Computed values

With rev-vdW-DF2, we obtain for Si(nPr)Cl3 adsorbed on bare Cu(111) (coverage 1.14 per nm², reacted: split into SiC3H7Cl2 (on Cu) and Cl (on Cu), 1 Si-Cl bond opened) (remark: the same calculation in r2SCAN+rVV10 missed its lab check; other products may be lower) a reactive adsorption energy from the gas (negative if exothermic) of -1.14 eV.
Calculations on O2 on the 2×1 reconstructed Ge(100) surface terminated by one Cl per dimer atom (coverage 0.78 per nm², reacted: 2 of its O on 1 Ge, inserted into a surface bond, and in the surface 1 Ge-Ge bond opened) with HSE06-D3//r2SCAN+rVV10 (remark: not checked against measurements; other products may be lower) yield a reactive adsorption energy from the gas (negative if exothermic) of -0.96 eV.
Calculations on MoCl5 adsorbate on a clean CoSi2(111) substrate ending in a Si/Co/Si trilayer (coverage 0.91 per nm², reacted: split into MoCl3 (on Co and Si), Cl (on Co and Si) and Cl (on Si), 2 Mo-Cl bonds opened) with vdW-DF2 (remark: not checked against measurements; other products may be lower) yield a reactive adsorption energy from the gas (negative if exothermic) of -3.17 eV.
With RPBE-D3//r2SCAN+rVV10, we obtain for CF on hydroxylated monoclinic HfO2(-111) with 2.3 terminal and 2.3 bridging OH per nm² (coverage 0.76 per nm², reacted: split into CO (with O from the surface, on Hf) and F (on Hf), 1 C-F bond opened) (remark: not checked against measurements; other products may be lower) a reactive adsorption energy from the gas (negative if exothermic) of -3.70 eV.
Calculations on SiMe2Cl2 adsorbed on bare cubic TaN(100), distorted (coverage 0.65 per nm², reacted: split into SiC2H6Cl (on Ta) and Cl (on Ta), 1 Si-Cl bond opened) with rev-vdW-DF2 (remark: the same calculation in r2SCAN+rVV10 missed its lab check; the thin slab distorts; the surface is metastable, as it has a lower form; other products may be lower) yield a reactive adsorption energy from the gas (negative if exothermic) of -2.78 eV.
Calculations on EtSH adsorbed on hydroxylated bixbyite In2O3(111), with 3.4 bridging OH per nm² (coverage 0.56 per nm², reacted: split into C2H5S (on In) and H (on O), 1 S-H bond opened) with r2SCAN+rVV10 (remark: not checked against measurements; other products may be lower) yield a reactive adsorption energy from the gas (negative if exothermic) of -1.43 eV.
Calculations on α-quartz SiO2(0001) (9.7 geminal silanols per nm²) with adsorbed F2 (coverage 0.70 per nm², reacted: split into OHF (with OH from the surface, unbound) and F (on Si), 1 F-F bond opened) with rev-vdW-DF2//r2SCAN+rVV10 (remark: the same calculation in r2SCAN+rVV10 missed its lab check; other products may be lower) yield a reactive adsorption energy from the gas (negative if exothermic) of -1.74 eV.
Calculations on H2O2/RuAl(110), clean surface (coverage 1.00 per nm², reacted: split into 2 × OH (on Al and Ru), 1 O-O bond opened) with rev-vdW-DF2 (remark: the same calculation in r2SCAN+rVV10 missed its lab check; other products may be lower) yield a reactive adsorption energy from the gas (negative if exothermic) of -4.94 eV.
Calculations on ClF3/C54-TiSi2(001), clean surface (coverage 0.64 per nm², reacted: split into Cl (on Ti) and 3 × F (on Ti), 3 Cl-F bonds opened) with optB88-vdW (remark: not checked against measurements; the thin slab distorts; the surface is metastable, as it has a lower form) yield a reactive adsorption energy from the gas (negative if exothermic) of -14.53 eV.
Calculations on F2 on Mo(110) bearing a (2×1) half layer of O at threefold sites (coverage 0.89 per nm², reacted: split into 2 × F (on Mo), 1 F-F bond opened) with RPBE (remark: not checked against measurements) yield a reactive adsorption energy from the gas (negative if exothermic) of -6.87 eV.
With rev-vdW-DF2//r2SCAN+rVV10, we obtain for ZnEt2 adsorbed on bare rutile TiO2(110) (coverage 0.87 per nm², reacted: split into ZnC2H5 (on O) and C2H5 (on Ti), 1 Zn-C bond opened) (remark: not checked against measurements; depends on the slab's thickness; other products may be lower) a reactive adsorption energy from the gas (negative if exothermic) of -1.07 eV.
With rev-vdW-DF2//r2SCAN+rVV10, we obtain for B2H6 on the bare (111) surface of bixbyite Y2O3 (coverage 0.52 per nm², reacted: split into BH4 (on Y) and BH2 (on O), 2 B-H bonds opened) (remark: not checked against measurements; other products may be lower) a reactive adsorption energy from the gas (negative if exothermic) of -2.56 eV.
With HSE06-D3//r2SCAN+rVV10, we obtain for Si2H6 on clean Si0.5Ge0.5(100)-p(2×2) with buckled dimers (coverage 0.82 per nm², reacted: split into SiH3 (on Si) and SiH3 (on Ge), 1 Si-Si bond opened) (remark: the same calculation in r2SCAN+rVV10 missed its lab check; one random arrangement of the alloy; other products may be lower) a reactive adsorption energy from the gas (negative if exothermic) of -2.39 eV.
With HSE06-D3//r2SCAN+rVV10, we obtain for NiCp2 adsorbed on Si(100)-(2×1), with one H on each dimer atom (coverage 0.85 per nm², reacted: 2 of its C on 1 Si, inserted into a surface bond, and in the adsorbate 2 Ni-C bonds opened, and in the surface 1 Si-Si bond opened) (remark: not checked against measurements; other products may be lower) a reactive adsorption energy from the gas (negative if exothermic) of -0.53 eV.
Calculations on SiH3(NMe2) adsorbed on bare Ir(111) (coverage 0.98 per nm², reacted: split into SiC2H6N (on Ir) and 3 × H (on Ir), 3 Si-H bonds opened) with r2SCAN+rVV10 (remark: this method missed its lab check) yield a reactive adsorption energy from the gas (negative if exothermic) of -4.20 eV.
With vdW-DF2, we obtain for trisilylamine adsorbed on bare Rh(111) (coverage 1.01 per nm², reacted: split into Si3NH3 (on Rh) and 6 × H (on Rh), 6 Si-H bonds opened) (remark: the same calculation in r2SCAN+rVV10 missed its lab check) a reactive adsorption energy from the gas (negative if exothermic) of -3.42 eV.